- gallium aluminum phosphide (Ga2Al5P7) (space group Imm2, no. 44): PET-OMat-S (machine-learned potential) elastic Debye temperature θD 498.6 K
- ordered NaCd0.5Zn1.5Al0.5Ga0.5O4 (space group P1, no. 1): r2SCAN elastic Debye temperature θD 402.1 K